{"formula": "Ba-Al-Sn compound Ba₃AlSn₂", "sg": "Pnma, No. 62", "xc": "r²SCAN", "Fermi-level DOS projected onto Ba 5d orbitals (per eV per Ba atom)": 0.18, "Fermi-level DOS projected onto Al 3p orbitals (per eV per Al atom)": 0.11, "Fermi-level DOS projected onto Sn 5s orbitals (per eV per Sn atom)": 0.009, "Fermi-level DOS projected onto Sn 5p orbitals (per eV per Sn atom)": 0.20}